DFT results

Formula & Space group & Theory & Result & expt. \\
\hline
SiO2 & I-43m & DFT (r2SCAN) & ρ$_{calc}$ 1.77 g cm⁻³; formation energy with respect to competing phases 16 meV atom⁻¹; cohesive energy E$_c$ 6.46 eV atom⁻¹ & SiO2 (hexagonal): density = 2650 kg/m³, or 2.65 g/cm³ (298 K); SiO2 (α-tridymite): cohesive energy = 6.3675 eV per atom (0 K) \\
GeSiF$_8$ & No. 215 & rev-vdW-DF2 & ρ$_{calc}$ 2.55 g cm⁻³ & - \\